DFT results

Task: estimate the r2SCAN result for Ca3NiO4F in I4/mcm.
Answer: largest spin moment on one atom 1.880 μB

Q: What does PBE+U give for Cd2SbVO6 in Cmc21?
A: The largest spin moment on one atom is 1.840 μB.

Task: estimate the PBE result for VCr$_{4}$P$_{3}$ in I4/mcm.
Answer: largest spin moment on one atom 0.800 μB

Task: estimate the r2SCAN result for CsV$_{3}$F$_{10}$ in Pmma.
Answer: largest spin moment on one atom 1.860 μB